Computed values

compound & system & functional & remark & energy relative to the polar Pca21 film [meV per formula unit] \\
\hline
antipolar orthorhombic Pbca HfO2 & epitaxially strained to the (111) plane of the polar phase at 0% biaxial strain, in its own lowest-energy orientation & HSE06 on r2SCAN+rVV10 geometries & not checked against measurements & -14.0 \\
ZrO2 (polar orthorhombic Pca2₁) doped with Ba on 3.12% of the cation sublattice and charge-balanced by vacancies on 1.56% of O sites & lattice-matched to the polar phase's (001) plane under -3% biaxial strain, own minimum-energy orientation, cation disorder from a single Zr31BaO63 SQS & DFT-r2SCAN & not checked against measurements & -57.2 \\
antipolar orthorhombic (Pbca) ZrO2 with Ce on 6.25% of the cation sites & clamped to the polar phase's (111) plane at +2% biaxial strain, in its own lowest orientation, one quasi-random Zr30Ce2O64 cell & DFT (LDA) & not checked against measurements & -5.1 \\
tetragonal (P42/nmc) Hf0.5Zr0.5O2:Gd with Gd at a cation-site fraction of 6.25% and compensating V_O at an O-site fraction of 1.56% & lattice-matched to the polar phase's (111) plane under +1% biaxial strain, own minimum-energy orientation, cation disorder from a single Hf15Zr15Gd2O63 SQS & DFT-r2SCAN & the same calculation in r2SCAN+rVV10 missed its lab check; the tetragonal cell is distorted, and is tetragonal only on average & 22.4 \\
tetragonal ZrO2:Ge (P42/nmc, Ge at 6.25% of cations) & lattice-matched to the polar phase's (001) plane under 0% biaxial strain, own minimum-energy orientation, cation disorder from a single Zr30Ge2O64 SQS & DFT-PBEsol & the same calculation in r2SCAN+rVV10 missed its lab check & -6.1 \\
antipolar orthorhombic (Pbca) HfO2 with Ba on 3.12% of the cation sites and compensating vacancies on 1.56% of the O sites & clamped to the polar phase's (111) plane at +3% biaxial strain, in its own lowest orientation, one quasi-random Hf31BaO63 cell & HSE06 on r2SCAN+rVV10 geometries & not checked against measurements & 1.5 \\
monoclinic Hf0.5Zr0.5O2 (P21/c) & lattice-matched to the polar phase's (001) plane under +1% biaxial strain, own minimum-energy orientation, cation disorder from a single Hf16Zr16O64 SQS & r2SCAN+rVV10 & not checked against measurements & -37.9 \\
HfO2 (polar orthorhombic Pca2₁) doped with Ca on 3.12% of the cation sublattice and charge-balanced by vacancies on 1.56% of O sites & lattice-matched to the polar phase's (001) plane under -3% biaxial strain, own minimum-energy orientation, cation disorder from a single Hf31CaO63 SQS & DFT-r2SCAN & not checked against measurements & -62.0 \\
HfO2 with the monoclinic P21/c structure and 6.25% cationic substitution by Ce & lattice-matched to the polar phase's (111) plane under +3% biaxial strain, own minimum-energy orientation, cation disorder from a single Hf30Ce2O64 SQS & r2SCAN+rVV10 & not checked against measurements & -42.9 \\
orthorhombic antipolar ZrO2 (space group No. 61, Pbca) containing yttrium on 6.25% and tantalum on 6.25% of its cation sites & lattice-matched to the polar phase's (001) plane under 0% biaxial strain, own minimum-energy orientation, cation disorder from a single Zr28Y2Ta2O64 SQS & r2SCAN+rVV10 & not checked against measurements & -13.4 \\
antipolar orthorhombic (Pbca) Hf0.5Zr0.5O2 with Ce on 6.25% of the cation sites & clamped to the polar phase's (111) plane at +3% biaxial strain, in its own lowest orientation, one quasi-random Hf15Zr15Ce2O64 cell & r2SCAN+rVV10 & not checked against measurements & -1.6 \\
polar orthorhombic (Pca21) Hf0.5Zr0.5O2 with La on 6.25% of the cation sites and compensating vacancies on 1.56% of the O sites & clamped to the polar phase's (111) plane at +2% biaxial strain, in its own lowest orientation, one quasi-random Hf15Zr15La2O63 cell & DFT-PBEsol & not checked against measurements & 0.0 \\
tetragonal (P42/nmc) Hf0.5Zr0.5O2:Ca with Ca at a cation-site fraction of 3.12% and compensating V_O at an O-site fraction of 1.56% & lattice-matched to the polar phase's (111) plane under -3% biaxial strain, own minimum-energy orientation, cation disorder from a single Zr16Hf15CaO63 SQS & DFT-r2SCAN & the same calculation in r2SCAN+rVV10 missed its lab check; the tetragonal cell is distorted, and is tetragonal only on average & -30.4 \\
monoclinic ZrO2, space group P21/c, doped with strontium (3.12% of cation sites) and containing 1.56% compensating oxygen vacancies & lattice-matched to the polar phase's (001) plane under 0% biaxial strain, own minimum-energy orientation, cation disorder from a single Zr31SrO63 SQS & DFT (LDA) & not checked against measurements & -22.4 \\
tetragonal (P42/nmc) Hf0.5Zr0.5O2:Y with Y at a cation-site fraction of 6.25% and compensating V_O at an O-site fraction of 1.56% & lattice-matched to the polar phase's (111) plane under +1% biaxial strain, own minimum-energy orientation, cation disorder from a single Hf15Zr15Y2O63 SQS & DFT (LDA) & the same calculation in r2SCAN+rVV10 missed its lab check; the tetragonal cell is distorted, and is tetragonal only on average & 5.6 \\
antipolar orthorhombic Pbca Hf0.5Zr0.5O2 with a magnesium cation fraction of 3.12% and a compensating oxygen-vacancy concentration of 1.56% of O sites & lattice-matched to the polar phase's (001) plane under 0% biaxial strain, own minimum-energy orientation, cation disorder from a single Zr16Hf15MgO63 SQS & r2SCAN+rVV10 & not checked against measurements & -12.0 \\
monoclinic (P21/c) Hf0.5Zr0.5O2 with Sc on 6.25% of the cation sites and compensating vacancies on 1.56% of the O sites & clamped to the polar phase's (001) plane at +2% biaxial strain, in its own lowest orientation, one quasi-random Hf15Zr15Sc2O63 cell & DFT (LDA) & not checked against measurements & -76.3 \\
ZrO2 (polar orthorhombic Pca2₁) doped with Al on 6.25% of the cation sublattice and charge-balanced by vacancies on 1.56% of O sites & lattice-matched to the polar phase's (111) plane under 0% biaxial strain, own minimum-energy orientation, cation disorder from a single Zr30Al2O63 SQS & DFT-r2SCAN & not checked against measurements & 0.0 \\
Hf0.5Zr0.5O2 with the monoclinic P21/c structure and 6.25% cationic substitution by Ti & lattice-matched to the polar phase's (111) plane under +1% biaxial strain, own minimum-energy orientation, cation disorder from a single Hf15Zr15Ti2O64 SQS & DFT-r2SCAN & not checked against measurements & 17.0 \\
antipolar orthorhombic (Pbca) ZrO2 with Gd on 6.25% of the cation sites and compensating vacancies on 1.56% of the O sites & clamped to the polar phase's (111) plane at +1% biaxial strain, in its own lowest orientation, one quasi-random Zr30Gd2O63 cell & DFT-r2SCAN & not checked against measurements & -3.0 \\
ZrO2 (polar orthorhombic Pca2₁) doped with Sc on 6.25% of the cation sublattice and charge-balanced by vacancies on 1.56% of O sites & lattice-matched to the polar phase's (111) plane under +2% biaxial strain, own minimum-energy orientation, cation disorder from a single Zr30Sc2O63 SQS & DFT (LDA) & not checked against measurements & 0.0 \\
antipolar orthorhombic (Pbca) ZrO2 with Mg on 3.12% of the cation sites and compensating vacancies on 1.56% of the O sites & clamped to the polar phase's (111) plane at -2% biaxial strain, in its own lowest orientation, one quasi-random Zr31MgO63 cell & DFT (LDA) & not checked against measurements & -16.7 \\
tetragonal (P42/nmc) HfO2:Al with Al at a cation-site fraction of 6.25% and compensating V_O at an O-site fraction of 1.56% & lattice-matched to the polar phase's (111) plane under -1% biaxial strain, own minimum-energy orientation, cation disorder from a single Hf30Al2O63 SQS & HSE06 on r2SCAN+rVV10 geometries & the same calculation in r2SCAN+rVV10 missed its lab check; the tetragonal cell is distorted, and is tetragonal only on average & 4.2 \\
antipolar orthorhombic (Pbca) HfO2 with Mg on 3.12% of the cation sites and compensating vacancies on 1.56% of the O sites & clamped to the polar phase's (001) plane at -2% biaxial strain, in its own lowest orientation, one quasi-random Hf31MgO63 cell & DFT (LDA) & not checked against measurements & -47.6 \\